Calculated properties

We ran DD-PBE0 on HSE06 geometries on vanadium replacing Ti in anatase (TiO₂) (charge -1, spin 1, about C2v symmetry, nucleus: Ti with 6 O at 1.88 to 1.99 Å, 3.75 Å from the atom with the most spin, mean of 2 alike) (remark: not checked against measurements) and found that its quadrupole coupling constant eQV_zz/h for titanium-47 is -9.60 MHz.